First-principles data

1. hexagonal Co13La3B2 [P6/mmm, hexagonal]: r2SCAN mean Bader basin volume (La) 19.1 Å³, mean Bader basin volume (Co) 13.0 Å³, mean Bader basin volume (B) 8.4 Å³
2. orthorhombic GaNiYb [Pnma, orthorhombic]: r2SCAN mean Bader basin volume (Yb) 15.8 Å³, mean Bader basin volume (Ni) 17.9 Å³, mean Bader basin volume (Ga) 18.4 Å³
3. trigonal ZnCu4Pd7 [P-3m1, trigonal]: r2SCAN mean Bader basin volume (Pd) 15.6 Å³, mean Bader basin volume (Cu) 11.1 Å³, mean Bader basin volume (Zn) 10.6 Å³
4. monoclinic LaGeS3 [P2_1/c, monoclinic]: r2SCAN mean Bader basin volume (La) 21.4 Å³, mean Bader basin volume (Ge) 13.7 Å³, mean Bader basin volume (S) 28.5 Å³